DFT results

Task: estimate the r2SCAN result for Al2Ba5Si7 (No. 12).
Answer: Fermi-level density of states 0.35 per eV per atom

Q: What does r2SCAN give for SrIrAs2 (R-3m)?
A: The unscreened Drude plasma frequency ħω_p is 3.72 eV, the lowest unscreened intraband plasma energy over electric-field directions is 2.71 eV, the lowest-energy plasmon is 16.76 eV, the solar-weighted absorptance of an optically thick sample is 58 %, the T_lum (film thickness 10 nm) is 39 % and the energy width ΔE of the hyperbolic window is 0.00 eV.

Q: What does r2SCAN give for B2F2O3Sn (No. 157)?
A: The K/μ is 1.25, the longitudinal sound velocity vL is 5.47 km/s, the transverse acoustic velocity is 3.40 km/s, the mean sound velocity vm is 3.75 km/s, the ΘD is 509 K and the minimum lattice thermal conductivity is 1.4 W/mK.

Task: estimate the r2SCAN result for Ba2BiMgO6 (No. 225).
Answer: plasma energy 1.47 eV, vF,rms 1.39 ×10⁵ m/s, λ × ρ0 36.0 ×10⁻¹⁶ Ω m² and spin polarization of the current -100 %

Task: estimate the r2SCAN result for BaMgGa2Al2 (P-3m1).
Answer: dNN(Ga–Al) 2.63 Å, dNN(Mg–Al) 2.95 Å and dNN(Ba–Ga) 3.53 Å

Q: What does r2SCAN+rVV10 shifted to the HSE06 gap give for GeHo2I2 (No. 166) (remark: 4f levels left out)?
A: The theoretical blueshift of the absorption onset from the bandgap is 0.46 eV, the photon energy at which the direct absorption coefficient reaches 10 μm⁻¹ is 0.98 eV, the direct optical absorption coefficient α at λ = 589 nm is 29 per μm and the ideal solar cell efficiency η (thickness L = 0.5 μm, direct absorption) is 10.9 %.

Q: What does r2SCAN+U shifted to the HSE06 gap give for Ca4CoNi3O24Si8 (No. 3)?
A: The 589 nm refractive index along an indicatrix axis inclined at 34° to a is 1.72, the refractive index along the b axis at 589 nm is 1.74 and the n at 589 nm along the indicatrix axis 18° from the crystallographic c axis is 1.76.

Task: estimate the r2SCAN shifted to the HSE06 gap result for IrK4O4 (No. 12).
Answer: 589 nm refractive index along an indicatrix axis inclined at 29° to a 1.69, 589 nm refractive index along an indicatrix axis inclined at 23° to b 2.04 and n at 589 nm along the indicatrix axis 49° from the crystallographic c axis 2.04

Q: What does r2SCAN give for MoMnGe (I4/mmm)?
A: The volume-normalised absorption cross-section of a small spherical particle in water over 400–700 nm is 13 μm²/μm³ and the volume-normalised absorption cross-section of a small spherical particle in water over 700–1350 nm is 5.5 μm²/μm³.

Q: What does r2SCAN give for Ga4MgSc2Y (No. 166)?
A: The dNN(Sc–Ga) is 2.85 Å, the dNN(Mg–Ga) is 2.92 Å and the dNN(Y–Ga) is 2.96 Å.

Task: estimate the r2SCAN + spin-orbit coupling result for CoMg2Pt9 (No. 123).
Answer: magnetocrystalline anisotropy constant 1.42 MJ/m³ and anisotropy energy E_ani 1.6 meV per magnetic atom

Task: estimate the r2SCAN result for AuBa2Ir3Sn4 (No. 115).
Answer: average Bader volume of Ba 25.0 Å^3, average Bader volume of Ir 27.2 Å^3, average Bader volume of Au 24.8 Å^3 and average Bader volume of Sn 21.1 Å^3

Task: estimate the r2SCAN result for Ca2Mg3Y (No. 123).
Answer: resistivity × MFP, worst axis 15.4 ×10⁻¹⁶ Ω m² and spin polarization of the current -4 %

Q: What does r2SCAN+rVV10 give for Bi2La4PTe (No. 10)?
A: The elastic constant C46 is 20.5 GPa.

Task: estimate the r2SCAN result for GeMg6Sn2 (No. 71).
Answer: number of electrons in occupied 4p states per Ge atom 4.6 and occupied Ge 4p band centre relative to the VBM -2.56 eV

Task: estimate the r2SCAN result for Fe9Rh7 (No. 221).
Answer: unscreened Drude plasma frequency ħω_p 5.14 eV, lowest-energy plasmon 8.64 eV, solar-weighted absorptance of an optically thick sample 40 %, T_lum (film thickness 10 nm) 15 % and average imaginary part of the interband relative permittivity (800–2500 nm) 29

Task: estimate the r2SCAN result for GaPd4Si3Sr2 (No. 115).
Answer: bulk modulus B 102 GPa

Task: estimate the r2SCAN+U result for AgO6Pb2Pu (No. 146).
Answer: absolute value of the spin moment μS at the Pu site (SOC included) 1.24 μB

Q: What does r2SCAN give for BaAl2O4 (P212121)?
A: The average partial charge on barium by Bader partitioning is 1.64 e, the average partial charge on aluminum by Bader partitioning is 2.56 e and the average partial charge on oxygen by Bader partitioning is -1.69 e.

Q: What does r2SCAN give for Hf3TiN2 (Amm2)?
A: The interband part of Im ε(ω) at a photon energy of 3 eV is 13 and the interband part of Im ε(ω) at a photon energy of 5 eV is 6.8.

Task: estimate the r2SCAN result for Cu2LaSn2 (No. 11).
Answer: interband part of Im ε(ω) at a photon energy of 3 eV 14 and interband part of Im ε(ω) at a photon energy of 5 eV 8.3

Task: estimate the r2SCAN result for Mg4YZn2 (No. 65) (remark: metallic, and in good metals electrons carry most of the heat).
Answer: K/μ 1.88, longitudinal sound velocity vL 5.00 km/s, transverse acoustic velocity 2.79 km/s, mean sound velocity vm 3.11 km/s, ΘD 334 K and minimum lattice thermal conductivity 0.77 W/mK

Task: estimate the r2SCAN+rVV10 result for In2RuI8 (C2/m).
Answer: electron DOS effective mass 1.3 mₑ, effective density of states in the conduction band at 300 K 3.6e+19 cm⁻³, energy separation to the next conduction band 0.31 eV, hole mass 5.1 mₑ, hole DOS effective mass 4.9 mₑ and Nv at 300 K 2.7e+20 cm⁻³

Task: estimate the r2SCAN result for AlCu2Zn6 (No. 12).
Answer: number of electrons in occupied 3d states per Cu atom 9.8, Cu 3d-band center vs. EF (occupied states) -3.73 eV, number of electrons in occupied 3d states per Zn atom 10, Zn 3d-band center vs. EF (occupied states) -8.06 eV, number of electrons in occupied 3p states per Al atom 3.1 and Al 3p-band center vs. EF (occupied states) -4.50 eV